Within HSE06 hybrid DFT, the (B(Ga) + Ga(i)) complex in wurtzite GaN [P6_3mc, No. 186] (remark: B_Ga–Ga_i(+3) has rearranged away from the named sites) is found to have a trap level Et − Ev (3+/1+) of 1.90 eV and a trap depth Ec − Et (3+/1+) of 1.30 eV.
Within HSE06 hybrid DFT, the point defect Mg(Nd) in Nd2Ti2O5S2 [I4/mmm, No. 139] (remark: further charges may be stable; 4f levels left out) is found to have an acceptor ionization energy (0/1-) of 0.02 eV and a trap depth Ec − Et (0/1-) of 2.01 eV.
Within HSE06 hybrid DFT, the point defect Cu(C) in C [Fd-3m, No. 227] is found to have a trap level Et − Ev (1-/2-) of 4.05 eV and a trap depth Ec − Et (1-/2-) of 1.25 eV.
The point defect Al(Hf) in HfZr3O8 [I-42m, No. 121] was studied in HSE06 hybrid DFT (remark: further charges may be stable), where its trap level Et − Ev (3+/1+) equals 1.03 eV, its trap depth Ec − Et (3+/1+) equals 4.81 eV, its trap level Et − Ev (1+/1-) equals 1.51 eV and its trap depth Ec − Et (1+/1-) equals 4.33 eV.
The point defect N(O) in In3GaO6 [Ia-3, No. 206] was studied in r²SCAN with HSE06 band edges, where its trap level Et − Ev (3+/2+) equals 1.13 eV, its trap depth Ec − Et (3+/2+) equals 1.61 eV, its acceptor ionization energy (0/1-) equals 2.02 eV and its trap depth Ec − Et (0/1-) equals 0.73 eV.
Within r²SCAN with HSE06 band edges, the point defect Cl(O) in gamma-LiBO2 is found to have a trap level Et − Ev (1+/1-) of 6.86 eV and a trap depth Ec − Et (1+/1-) of 2.35 eV.
The point defect Sn(Bi) in Ba2BiInS5 [Cmc2_1, No. 36] was studied in r²SCAN+rVV10 with HSE06 band edges (remark: further charges may be stable), where its trap level Et − Ev (1+/1-) equals 1.34 eV and its trap depth Ec − Et (1+/1-) equals 0.94 eV.
Interstitial Mg in MgCuP [Pnma] was studied in r²SCAN with HSE06 band edges (remark: further charges may be stable), where its trap level Et − Ev (2+/1+) equals 0.46 eV, its trap depth Ec − Et (2+/1+) equals 0.04 eV, its trap level Et − Ev (1+/0) equals 0.48 eV and its donor ionization energy (1+/0) equals 0.01 eV.